Computed values

According to PBEsol, a neutral vacancy on the tin sublattice (next to 3 Au and 3 Cu) in trigonal AuCuIn₂Sn₄ (space group P3m1) (supercell size: 32 atoms, reference: pure elements) (remark: doubtful) has an E_form of 1.44 eV. According to r2SCAN, a neutral Au-on-Si antisite in RbAu3Si (space group R3) (35-atom cell, from the pure elements) has an E_form of 1.41 eV. According to mBEEF, a neutral P vacancy in Na2AgPO4 (space group I-42m) (32-atom cell, from the pure elements) (remark: doubtful: it includes the strain energy of another functional's geometry) has an E_form of 13.13 eV. According to MACE-MPA-0 (machine-learned potential), a neutral oxygen interstitial defect in tetragonal Ca₂Cu₃AlGe₄ (space group P4̄m2) (supercell size: 30 atoms, reference: pure elements) has an E_form of -2.87 eV.